Calculated properties

Q: What does r²SCAN give for Ca2YBiO6 in R3?
A: The elastic modulus c15 is -6.0 GPa.

Task: estimate the r²SCAN+rVV10 and r²SCAN result for Sr5OS4 in I4.
Answer: elastic modulus c11 120 GPa, elastic modulus c12 31.4 GPa, elastic modulus c13 20.5 GPa, elastic modulus c33 110 GPa, elastic modulus c44 28.6 GPa and elastic modulus c66 39.6 GPa

Q: What does r²SCAN give for gamma-Ag₃SI?
A: The elastic modulus c15 is 0.0 GPa.

Task: estimate the r²SCAN result for Cd₂Ge₂AsP₃ in #5.
Answer: elastic modulus c11 117 GPa, elastic modulus c12 54.7 GPa, elastic modulus c13 37.3 GPa, elastic modulus c22 106 GPa, elastic modulus c23 52.9 GPa and elastic modulus c33 123 GPa

Q: What does r²SCAN+U and HSE06 give for FeTaMoO₆ in #102?
A: The elastic modulus c11 is 271 GPa, the elastic modulus c12 is 170 GPa, the elastic modulus c13 is 160 GPa, the elastic modulus c33 is 318 GPa, the elastic modulus c44 is 76.1 GPa and the elastic modulus c66 is 183 GPa.

Q: What does r²SCAN give for CsMoO2(NO3)3 in C2?
A: The elastic modulus c11 is 19.7 GPa, the elastic modulus c12 is 6.8 GPa, the elastic modulus c13 is 5.8 GPa, the elastic modulus c22 is 16.0 GPa, the elastic modulus c23 is 10.7 GPa and the elastic modulus c33 is 23.9 GPa.

Task: estimate the r²SCAN+U and HSE06 result for Sr(VO)₂(PO₄)₂ in #43.
Answer: elastic modulus c44 60.6 GPa, elastic modulus c55 98.4 GPa and elastic modulus c66 68.7 GPa

Q: What does r²SCAN give for BaCu₂F₈ in #5?
A: The elastic modulus c44 is 25.5 GPa, the elastic modulus c55 is 25.4 GPa, the elastic modulus c66 is 10.6 GPa, the elastic modulus c15 is 10.1 GPa, the elastic modulus c25 is 5.2 GPa and the elastic modulus c35 is 10.0 GPa.

Task: estimate the r²SCAN result for RbAg₃Cd(CN)₆ in #149.
Answer: elastic modulus c11 21.1 GPa, elastic modulus c12 16.7 GPa, elastic modulus c13 38.6 GPa, elastic modulus c33 111 GPa, elastic modulus c44 11.8 GPa and elastic modulus c15 -3.3 GPa

Task: estimate the r²SCAN result for alpha-eucryptite (LiAlSiO4) in R3.
Answer: elastic modulus c11 163 GPa, elastic modulus c12 76.8 GPa, elastic modulus c13 47.8 GPa, elastic modulus c33 221 GPa, elastic modulus c44 45.9 GPa and elastic modulus c14 0.3 GPa

Task: estimate the r²SCAN+rVV10 and r²SCAN result for ordered Mg₀.₅Zn₀.₅Te in #122.
Answer: elastic modulus c11 60.6 GPa, elastic modulus c12 37.3 GPa, elastic modulus c13 37.7 GPa, elastic modulus c33 57.7 GPa, elastic modulus c44 24.9 GPa and elastic modulus c66 23.4 GPa

Task: estimate the r²SCAN result for gittinsite (CaZrSi₂O₇).
Answer: elastic modulus c11 273 GPa, elastic modulus c12 89.9 GPa, elastic modulus c13 108 GPa, elastic modulus c22 207 GPa, elastic modulus c23 125 GPa and elastic modulus c33 225 GPa